DFT results

## SnCa2Se3(10-12) (space group P-3m1), top layer SnCa2Se3, then SnCa2Se3, from the bulk band edges
r²SCAN+rVV10 results
electron affinity: 2.43 eV

## Bi3TeO9B(10-10) (space group P63), top layer half a layer of O, then half a layer of O and O, from the bulk band edges
HSE06 results
electron affinity: 2.53 eV

## IrLaGe(101) (space group I41md), top layer half a layer of La, then La and Ir
r²SCAN results
vacuum work function: 2.29 eV

## ordered ZnSe0.25S0.75(110) (space group P-43m), top layer Zn2S2, then Zn2SeS and, on the other side, top layer Zn2SeS, then Zn2S2
r²SCAN results
averaged surface energy E_surf: 0.50 J/m^2
azimuthally averaged mean surface stress (tensile > 0): 0.2 N/m

## SnCaSr (space group Pnma), Ca_Sr, in the growth that favours it most
r²SCAN with HSE06 band edges results
charge-state 0 formation energy (E_F at the VB maximum): 0.06 eV

## Co12NdB6(02-21) (space group R-3m), top layer 2 Co, then Co2B
r²SCAN results
vacuum work function: 4.78 eV

## PTeSe3 (space group P21/c)
r²SCAN+rVV10 results
computed monolayer band gap: 1.34 eV
computed lowest single-layer direct bandgap: 1.38 eV
computed SOC-included band gap E_g of the monolayer: 1.34 eV

## BeNa2B2O5 (space group C2/c), Ce_Na, in the growth that favours it most
r²SCAN with HSE06 band edges results
charge-state +3 formation energy (E_F at the VB maximum): -6.82 eV
charge-state +2 formation energy (E_F at the VB maximum): -6.17 eV
charge-state +1 formation energy (E_F at the VB maximum): -1.67 eV
charge-state 0 formation energy (E_F at the VB maximum): 3.31 eV
charge-state -1 formation energy (E_F at the VB maximum): 9.57 eV
charge-state -2 formation energy (E_F at the VB maximum): 16.07 eV

## CuAg2PS4 (space group I-4), v_Cu^0, Cu-rich
r²SCAN results
ΔE_f without atomic relaxation: 0.97 eV

## In2BaTe2S2(011) (space group Cccm), top layer Te, then S, from the bulk band edges
r²SCAN+rVV10 results
electron affinity: 3.93 eV

## AgCa(110) (space group Cmcm), top layer Ag, then Ca
r²SCAN results
tensile surface stress τ averaged over in-plane directions: 0.4 N/m

## CsCl-type ReTi, yttrium dissolved at low concentration
r²SCAN results
remark: it replaces Re; with a chemical potential of -0.52 eV for the replaced atom
E_sol relative to the pure solute element: 2.17 eV